Simulation summary

Sr2Cu2TeSF2 [P4mm] | r²SCAN | electron Fröhlich coupling constant 1.39 | binding energy of the electron polaron 44 meV | electron-polaron mass m_pol 0.48 m_e | mean energy of the longitudinal polar phonons 31 meV
Na8TiAs4 [Fd-3m] | r²SCAN | average on-site IFC (Na) 33 N/m | average on-site IFC (Ti) 206 N/m | average on-site IFC (As) 87 N/m